Computed values

tetragonal WPbO4 | DFT-r2SCAN | volumetric mass density: 8.36 g/cc | energy above the lowest-energy combination of other phases: -66 meV/atom | atomisation energy per atom: 5.78 eV/atom [experiment: density 8.2 g/cm³ (single crystal)]